Simulation summary

yttrium orthoniobate [Cmcm, orthorhombic] by TASK -> electron effective mass 1.06 electron masses
LiCuInAlTe3S [P1, triclinic] by vdW-DF2 -> electron effective mass 0.14 electron masses
Mg5CdS2Se4 [P1, triclinic] by DFT-LDA -> electron effective mass 0.18 electron masses
Ba3Sc2ZrS5O4 [P1] by DFT-LDA -> electron effective mass 2.23 electron masses
LaAuO [P4/nmm] by r2SCAN+D4 -> electron effective mass 0.32 electron masses
KNaO [Cmce, orthorhombic] by MS2 -> electron effective mass 0.38 electron masses
TiZrPtSe6 [P312] by vdW-DF2 -> electron effective mass 1.36 electron masses
InSiCN [P3m1, trigonal] by DFT (PBEsol) -> electron effective mass 0.22 electron masses
FeAuF6 [R-3, rhombohedral] by DFT (r2SCAN) -> electron effective mass 2.61 electron masses
KSrSb [P4/nmm, tetragonal] by DFT (PBEsol) -> electron effective mass 0.22 electron masses
CsKSb2SSe3 [P1] by DFT-LDA -> electron effective mass 0.48 electron masses
Rb3K2AgSb2 [R-3m, rhombohedral] by DFT (r2SCAN) -> electron effective mass 0.20 electron masses
PbAl2HfSe6 [R-3, rhombohedral] by DFT (r2SCAN) (remark: doubtful) -> electron effective mass 0.66 electron masses
Cu2Al2SeTe3 [C2, monoclinic] by TASK -> electron effective mass 0.23 electron masses
MgCdSeS [Cc, monoclinic] by DFT-LDA -> electron effective mass 0.15 electron masses
MgIn2GeN4 [Pm, monoclinic] by mBEEF -> electron effective mass 0.12 electron masses